Calculated properties

AgCoInF6 (space group P-31c) by r2SCAN+U -> mean Bader basin volume (Ag) 20.4 Å³, mean Bader basin volume (Co) 9.4 Å³, mean Bader basin volume (In) 11.5 Å³, mean Bader basin volume (F) 15.1 Å³